First-principles data

formula & symmetry & system & functional & calculated band gap [eV] & experimental value \\
\hline
Al$_{4}$Sc$_{2}$InN$_{7}$ & R3m, No. 160 & under biaxial strain of +2% in the (0001) plane & HSE & 2.72 & - \\
CrFCl$_{2}$ & Immm, No. 71 & - & HSE & 3.39 & - \\
FeSn$_{2}$ (iron distannide) & Fddd, No. 70 & moments aligned ferromagnetically & HSE & 0.00 & - \\
WCoSb$_{2}$ & P6$_{3}$/mmc, No. 194 & - & GGA-PBEsol & 0.00 & - \\
Ni2Zn & Immm & - & PBEsol+DMFT & 0.00 & - \\
AgCu$_{7}$ & Fm-3m, No. 225 & - & HSE12 & 0.00 & - \\
AuTa$_{4}$C$_{2}$As & P-6m2, No. 187 & under biaxial strain of -0.8% in the (0001) plane & r²SCAN & 0.00 & - \\
Ni$_{3}$PdTi$_{2}$HfP$_{4}$ & Pm, No. 6 & under biaxial strain of -1% in the (001) plane & HSE & 0.00 & - \\
Li2CdSiS4 & I-42m & - & LC-ωPBE & 9.04 & Li2CdSiS4 (orthorhombic, Pmn21): band gap = 3.76 eV \\
Pb$_{3}$GeS$_{2}$Se$_{2}$ & Cmmm, No. 65 & - & HSE & 0.50 & - \\
Tl6WO12 & R-3 & - & GW (G₀W₀@HSE06) & 1.26 & - \\
δ-tantalum(III) nitride & - & pressurized to 2.5 GPa & HSE & 0.00 & TaN (NaCl type, Fm-3m) at ambient pressure: band gap = 0 eV (a metal, no gap) \\